First-principles data

[B1WC] orthorhombic CuNa2As (No. 63): computed band gap = 1.48 eV
[evGW@r2SCAN] triclinic GaPOS3 (No. 1): computed band gap = 5.42 eV
[r2SCAN+SOC] tetragonal SnFeSi (No. 139): net magnetization = 0.38 μ_B/atom
[PET-MAD-S 1.6 (machine-learned potential)] rhombohedral AlInPAs (No. 160): atomic volume = 24.3 Å3/atom
[r²SCAN] rhombohedral PtRh (No. 166): ab-plane electron-phonon resistivity at room temperature = 8.491 μΩ·cm, c-axis resistivity due to electron-phonon scattering at room temperature = 7.037 μΩ·cm, electron-phonon coupling strength λ = 0.507, electron mean free path at room temperature = 5.345 nm
[GGA-PBEsol] tetragonal In2AlYN4 (No. 111): computed band gap = 0.68 eV
[MN12-L] monoclinic HgCdSr4P2As2 (No. 6): harmonic mean of the directional hole effective masses = 0.141 mₑ
[r2SCAN+SOC] Ir2PtZn4 (Cmmm): E_f = -0.31 eV per atom
[GGA-PBEsol] rhombohedral Zn3Ba2 (No. 166) (remark: without LO-TO splitting): ω_max(Γ) = 139 1/cm
[GGA-PBEsol] cubic MoV (No. 227): density of states within about 0.2 eV of the Fermi energy = 0.792 states/eV per atom, average vF = 5.605 10⁵ m/s, Drude plasma energy ħω_p averaged over directions = 7.388 eV, bulk resistivity × MFP, directional mean = 6.312 10⁻¹⁶ Ω m²
[GFN1-xTB (tight binding)] GaAlP2 (P-4m2), -1.6% biaxial strain in the (110) plane: E(ε) − E(0) = 3.705 meV atom⁻¹, direction-averaged in-plane stress σip (positive for tension) = -1.753 GPa
[HSE] tetragonal AlLaCa2N (No. 123): density of states within about 0.2 eV of the Fermi energy = 0.675 states/eV per atom, isotropic shear modulus μ (Hill approximation) = 38.03 GPa, Hill-averaged Young's modulus = 93.56 GPa, C11 = 89.93 GPa, C12 = 22.25 GPa, C13 = 49.88 GPa
[MACE-MPA-0 (machine-learned potential)] trigonal SnIrBaO6 (No. 149) (remark: not the ground state): E_f = -1.67 eV per atom
[r²SCAN] tetragonal Cu2Ti3 (No. 139), under 4 GPa: lattice constant a = 3.052 Å, c = 15.38 Å, ρ = 6.278 g/cc, average nearest-neighbor distance ⟨dNN⟩ = 2.598 Å
[r2SCAN50] cubic AlIrMnTa (No. 216), +0.75% strain applied along the [111] axis: computed band gap = 3.51 eV
[GGA-PBEsol] tetragonal GaAu2Zr (No. 139): bulk modulus B0 = 143 GPa
[OFR2] orthorhombic Sn2Pt (No. 58): density of states within about 0.2 eV of the Fermi energy = 0.496 states/eV per atom
[rVV10] rhombohedral PbLu2I2 (No. 166): softest optical mode frequency at q = 0 (negative if unstable) = 53.93 1/cm
[HSE] In4AlAs5 (Imm2): computed min. direct gap = 0.743 eV, harmonic mean of the directional hole effective masses = 0.115 mₑ
[rev-vdW-DF2] cubic silicon(IV) fluoride (No. 217) (remark: without LO-TO splitting): ω_max(Γ) = 943 1/cm
[GAM] orthorhombic AlInAsSb (No. 17): atomic volume = 30.8 Å3/atom
[GGA-PBEsol] Zn5S4Se (I-4): ε(0) = 9.3
[GGA-PBEsol] wurtzite GaAs (P63mc), -3% biaxial strain in the (11-20) plane: E(ε) − E(0) = 19.67 meV atom⁻¹, direction-averaged in-plane stress σip (positive for tension) = -4.544 GPa
[CHGNet 0.3.0 (machine-learned potential)] HfTaPt10 (C2/m), -3% biaxial strain in the (001) plane: softest optical mode frequency at q = 0 (negative if unstable) = 35.97 1/cm